DFT results

According to r2SCAN+rVV10, the Ta (110)/Hf-ended SrHfO₃ (101) interface (remark: this method failed a lab check: a work of adhesion's change between two substrates) has an interfacial work of separation of 1.99 J/m^2, a Wad (capped at 2γ_metal) of 1.99 J/m^2 and an equilibrium contact angle of 108 degrees.
At the r2SCAN+rVV10 level, AlInP₂ (112) [P-4m2] [zincblende (110)] covered by GaN (110) [F-43m] shows an interfacial work of separation of 1.69 J/m^2, a shortest nearest-neighbour distance across the interface of 1.80 Å and an interface dipole Δ of -0.40 eV.